First-principles data

Crystal, Symmetry, System, Functional, Average outward displacement of the defect's nearest neighbors [Å], Displacement d_max of the most displaced host atom [Å]
L12 Fe3Ge, -, "Va_Ge⁰ center, 32-atom simulation cell", GGA-PBEsol, -0.053, 0.053
SnCSi14, No. 111, "Va_Si⁰ center (site 2 of 5), 32-atom simulation cell", GGA-PBEsol, -0.093, 0.178
ordered Ga0.5Al0.5P, No. 8, "Va_Al⁰ center (site 3 of 3), 36-atom simulation cell", r²SCAN, -0.028, 0.070
PdNiSi2, No. 31, "Si_Pd⁰ center, 32-atom simulation cell", GGA-PBEsol, -0.014, 0.124
PtPBr, No. 156, "Va_P⁰ center, 27-atom simulation cell", rev-vdW-DF2, 0.042, 0.233
Ge7Si5, No. 1, "Va_Ge⁰ center (next to 2 Ge and 2 Si), 36-atom simulation cell", GGA-PBEsol, -0.431, 0.682
HfTiPtSe6, P3m1, "neutral Ti vacancy, 36-atom cell", PBE+D3(BJ), -0.021, 0.180
GeSb2Te4 (GST124), No. 166, "Ge_Sb⁰ center, 28-atom simulation cell", r²SCAN, -0.110, 0.239
Co3Ni3P2As4, No. 8, "Ni_As⁰ center (site 3 of 4), 24-atom simulation cell", GGA-PBEsol, 0.193, 0.680
In2AlP3, No. 156, "Va_P⁰ center (next to 4 In), 24-atom simulation cell", r²SCAN, -0.215, 0.454
CdGa4As4Se, No. 8, "Ga_As⁰ center (site 3 of 4), 30-atom simulation cell", GGA-PBE, -0.018, 0.062
Ga3AlP2As2, R3m, "neutral As-on-P antisite (site 2 of 2), 32-atom cell", GGA-PBEsol, 0.056, 0.075